Computed values

Task: estimate the r²SCAN result for La2MgCo(001) (C2/m) (outermost layer La, subsurface Mg).
Answer: out-of-plane displacement of outer lanthanum atoms (positive away from the slab centre) -0.11 Å

Q: What does r²SCAN give for Pt and Sc on each other's sites in L12 ScPt3 (Pm-3m) (charge: 0)?
A: The energy required to interchange two atoms on nearby lattice sites is 3.16 eV.

Task: estimate the r2SCAN with HSE06 band edges result for a sulfur-for-oxygen substitution (S(O)) in aragonite-type PbCO3 (Wyck. 4c, x/a = 0.1, y/b = 0.25, z/c = 0.59) (remark: further charges may be stable).
Answer: number of unpaired electrons (q = +1) 1 and number of unpaired electrons (q = 0) 0.00

Task: estimate the HSE06 result for a hydrogen–zirconium defect pair (H(i)–Zr(Al)) in alpha-Al2O3.
Answer: binding energy E_b (Fermi energy at the valence band edge, energy released on pairing) -0.24 eV, binding energy E_b (Fermi energy at mid-gap, energy released on pairing) -0.24 eV, binding energy E_b (Fermi energy at the conduction band edge, energy released on pairing) 0.75 eV and binding energy E_b (neutral pair from neutral constituents, energy released on pairing) 3.45 eV